Simulation summary

At the PBEsol level, the (010) surface of Pb2CdSeTe2 (Imm2) (6.2 Å film) shows a calculated smallest direct gap of 0.461 eV.
According to sX-LDA, the CsCdInP2(100) surface (#12) (13.7 Å slab) has a calculated smallest direct gap of 1.008 eV.
According to LDA, the (11-20) surface of Na2CdSTe (P3m1) (9.1 Å film) has a calculated smallest direct gap of 1.650 eV.
At the HSE06 level, the RbHgBr3(001) surface (#12) (10.2 Å slab) shows a calculated smallest direct gap of 3.718 eV.
According to HSE06, Ba2Sn3O8 (#12) has a calculated smallest direct gap of 4.441 eV.
According to HSE06, the CaBiO2Cl(010) surface (#11) (6.1 Å slab) has a calculated smallest direct gap of 4.368 eV.
At the HISS level, the Mg2ZnN2(100) surface (#12) (4.6 Å slab) shows a calculated smallest direct gap of 1.188 eV.
In experiments on OsP4 (P-1), the band gap is 0.6 eV (h, triclinic, powder, 450 to 500 K, thermal gap, twice the resistivity activation energy, resistivity vs temperature). According to TASK, β-OsP4 has a calculated smallest direct gap of 1.857 eV.
At the PBEsol level, UBi2O6 (#164) shows a calculated smallest direct gap of 1.635 eV.
At the MS0 level, the AgInHfS3(110) surface (#63) (10.5 Å slab) shows a calculated smallest direct gap of 1.095 eV.
According to HSE06, monoclinic AlNbO4 has a calculated smallest direct gap of 5.508 eV.
According to r2SCAN, OsTlO3 (#148) (remark: doubtful: the gap is so narrow that the bands may be crossed or inverted) has a calculated smallest direct gap of 0.151 eV.
According to HISS, the PtGeTe(010) surface (#29) (6.3 Å slab) has a calculated smallest direct gap of 1.279 eV.
According to HSE06, the CdIn4P4Se(11-20) surface (#160) (4.2 Å slab) has a calculated smallest direct gap of 2.507 eV.
According to HISS, the Pb3Sn2SeTe4(110) surface (#139) (12.6 Å slab) has a calculated smallest direct gap of 0.967 eV.
According to HSE06, the (010) surface of Mg2Pb2Se3Te (P1) (4.2 Å film) has a calculated smallest direct gap of 2.856 eV.